Simulation summary

Task: estimate the r²SCAN result for Zn3TeO6 (space group R-3).
Answer: gap slope with pressure 43.2 meV/GPa, calculated gap slope with log volume -5.90 eV, calculated least direct gap slope with log volume -4.16 eV and hydrostatic bulk modulus 136 GPa

Task: estimate the r²SCAN result for LaCu2ZnGa (space group I-4m2).
Answer: mean Bader basin volume (La) 22.1 Å³, mean Bader basin volume (Cu) 17.4 Å³, mean Bader basin volume (Zn) 16.3 Å³ and mean Bader basin volume (Ga) 18.1 Å³

Task: estimate the HSE result for Ag3MnBr6Cl2 (space group C2/m).
Answer: sizes of the largest moments within atomic spheres (Mn) 4.50 μB, sizes of the largest moments within atomic spheres (Ag) 0.30 μB, sizes of the largest moments within atomic spheres (Br) 0.24 μB and sizes of the largest moments within atomic spheres (Cl) 0.12 μB

Q: What does r²SCAN give for Ag4Zn (space group I4/m)?
A: The interband ε2 (0.5 eV) is 38, the interband ε2 (0.75 eV) is 7.6, the interband ε2 (1 eV) is 2.9, the interband ε2 (1.25 eV) is 1.4, the interband ε2 (1.5 eV) is 0.86 and the interband ε2 (2 eV) is 0.59.